First-principles data

- amorphous 3:2:1 indium-gallium-zinc oxide, 36 In atoms, pristine, quenched model 3: r2SCAN (remark: not checked against measurements; a learned potential made the glass) standard deviation over atoms of the initial-state In 1s shift 0.26 eV, lowest initial-state In 1s binding-energy shift (relative to their mean) -0.57 eV, highest initial-state In 1s binding-energy shift (relative to their mean) 0.59 eV